DFT results

1. C6Hf2Ta3V [P3m1]: DFT-PBEsol lowest optical phonon frequency at Γ (imaginary shown as negative) 79.80 cm⁻¹
2. BiGd2O2 [I4/mmm], -2% biaxial strain in the (001) plane: DFT-PBEsol lowest optical phonon frequency at Γ (imaginary shown as negative) 61.74 cm⁻¹
3. Al2NiPt [P4/mmm], +1.6% uniaxial strain along [001], other dimensions held: DFT-r2SCAN lowest optical phonon frequency at Γ (imaginary shown as negative) 98.31 cm⁻¹
4. ordered Cd0.4Zn0.6O [Cm], +2.4% uniaxial strain along [100]: DFT-r2SCAN lowest optical phonon frequency at Γ (imaginary shown as negative) 58.89 cm⁻¹
5. KRhSe2 [P-3m1]: DFT-HSE06 lowest optical phonon frequency at Γ (imaginary shown as negative) 96.49 cm⁻¹
6. MoPd4 [R-3m], -0.75% biaxial strain in the (0001) plane: DFT-r2SCAN lowest optical phonon frequency at Γ (imaginary shown as negative) 53.13 cm⁻¹
7. CuKO [I4/mmm], +3% biaxial strain in the (001) plane: SevenNet-l3i5 (machine-learned potential) lowest optical phonon frequency at Γ (imaginary shown as negative) 58.47 cm⁻¹
8. calcium magnesium oxide [P3_121]: rigid-ion Morse (force field) lowest optical phonon frequency at Γ (imaginary shown as negative) -62.04 cm⁻¹
9. AlPO4 [P21], -2.4% biaxial strain in the (001) plane: DFT-PBEsol lowest optical phonon frequency at Γ (imaginary shown as negative) 47.66 cm⁻¹
10. AlGa2N4Y [I-4]: DFT-PBEsol lowest optical phonon frequency at Γ (imaginary shown as negative) 185.8 cm⁻¹, mean high-frequency relative permittivity 6.256, polarization-averaged long-wavelength refractive index 2.501, Δn (n_e − n_o) 0.024
11. AuBi3Co [P2_1/m]: PET-OMat-S (machine-learned potential) lowest optical phonon frequency at Γ (imaginary shown as negative) 29.06 cm⁻¹
12. AlLuOY2 [P4/mmm], at 10 GPa: DFT-PBEsol lowest optical phonon frequency at Γ (imaginary shown as negative) 131.0 cm⁻¹
13. AlCu2Ru [F-43m]: DFT-r2SCAN lowest optical phonon frequency at Γ (imaginary shown as negative) 177.5 cm⁻¹
14. CoMnSnTi [F-43m], +3% biaxial strain in the (001) plane: PET-OMat-S (machine-learned potential) lowest optical phonon frequency at Γ (imaginary shown as negative) 189.0 cm⁻¹
15. WRh2 [Cmcm]: SevenNet-0 (machine-learned potential) lowest optical phonon frequency at Γ (imaginary shown as negative) 47.08 cm⁻¹
16. AuNiRu4 [P4/mmm]: DFT-PBEsol lowest optical phonon frequency at Γ (imaginary shown as negative) 81.01 cm⁻¹
17. Hf2PtZr [P4/mmm]: DFT-PBEsol lowest optical phonon frequency at Γ (imaginary shown as negative) 92.93 cm⁻¹, phonon contribution to the basal-plane electrical resistivity at 300 K 31.71 μΩ cm, c-axis resistivity due to electron-phonon scattering at 300 K 47.17 μΩ cm, mean free path l_e of conduction electrons at 300 K 3.734 nm
18. As2HfNiSr [I-4m2]: DFT-r2SCAN lowest optical phonon frequency at Γ (imaginary shown as negative) 76.98 cm⁻¹
19. AlN7Sc5Y [R3m], -3% uniaxial strain along [1-100]: DFT-PBEsol lowest optical phonon frequency at Γ (imaginary shown as negative) 86.09 cm⁻¹
20. TiRhCuGa [F-43m], +2.4% biaxial strain in the (111) plane: DFT-PBEsol lowest optical phonon frequency at Γ (imaginary shown as negative) 93.22 cm⁻¹
21. Al3Ti4 [P6/mmm]: MACE-MPA-0 (machine-learned potential) lowest optical phonon frequency at Γ (imaginary shown as negative) 106.2 cm⁻¹
22. AsGaInSb [Pmm2], -1.5% uniaxial strain along [100]: MACE-MPA-0+D3(BJ) (machine-learned potential) lowest optical phonon frequency at Γ (imaginary shown as negative) 34.18 cm⁻¹
23. aluminum monoxycarbide [P-4m2]: DFT-PBEsol lowest optical phonon frequency at Γ (imaginary shown as negative) 299.6 cm⁻¹
24. MnCo [Pmma], +1% biaxial strain in the (001) plane: HSEsol lowest optical phonon frequency at Γ (imaginary shown as negative) 164.2 cm⁻¹
25. MoSi2-type Au2Al [I4/mmm], -0.8% uniaxial strain along [110]: DFT-HSE06 lowest optical phonon frequency at Γ (imaginary shown as negative) 83.25 cm⁻¹
26. lanthanum tantalate [Cmc2_1], -1.5% biaxial strain in the (100) plane: PET-MAD-S 1.6 (machine-learned potential) lowest optical phonon frequency at Γ (imaginary shown as negative) 28.09 cm⁻¹
27. Hg2Mg4SSe4Te [Cm]: PET-MAD-S 1.6 (machine-learned potential) lowest optical phonon frequency at Γ (imaginary shown as negative) 25.70 cm⁻¹
28. ScHfV2P2 [I4mm]: DFT-r2SCAN lowest optical phonon frequency at Γ (imaginary shown as negative) 149.2 cm⁻¹
29. InNiRuSc [F-43m]: DFT-r2SCAN lowest optical phonon frequency at Γ (imaginary shown as negative) 169.2 cm⁻¹
30. Hf3Mn2Pd [P4/mmm]: DFT-r2SCAN lowest optical phonon frequency at Γ (imaginary shown as negative) 64.42 cm⁻¹
31. lithium potassium tungstate [I-4]: DFT-PBEsol lowest optical phonon frequency at Γ (imaginary shown as negative) 93.91 cm⁻¹, mean high-frequency relative permittivity 2.631, polarization-averaged long-wavelength refractive index 1.622, Δn (n_e − n_o) 0.010
32. Ga3MgY4 [P4/mmm]: DFT-PBEsol lowest optical phonon frequency at Γ (imaginary shown as negative) 62.94 cm⁻¹, phonon contribution to the basal-plane electrical resistivity at 300 K 39.94 μΩ cm, c-axis resistivity due to electron-phonon scattering at 300 K 35.06 μΩ cm, EPC constant λ 0.314, mean free path l_e of conduction electrons at 300 K 6.035 nm